First-principles data

With r2SCAN+rVV10, we obtain for tellurium dioxide (space group P2_12_12_1) a lowest Γ-point optical vibrational wavenumber of 56 cm⁻¹, a highest optical phonon frequency for q → 0 including the nonanalytic term of 818 cm⁻¹ and a smallest eigenvalue of the total (electronic + ionic) static dielectric tensor of 12.28.

Calculations on CaIr2Si2 (space group I4/mmm) with GGA-PBE yield a volume of 16.9 Å3/atom.

Calculations on KPtTl (space group P4/nmm) with a learned potential, on a structure that the potential relaxed and DFT didn't yield an equilibrium volume V0 from ML force field relaxation only (no DFT relaxation) of 31.25 Å3/atom, a MLIP formation energy (MLIP-relaxed structure, no DFT relaxation) of -0.071 eV per atom and a MLIP energy above competing phases (MLIP-relaxed structure, no DFT relaxation) of 89 meV/atom.

With r²SCAN, we obtain for B4P4N4Se3 (space group Cm) a volume of 22.1 Å3/atom.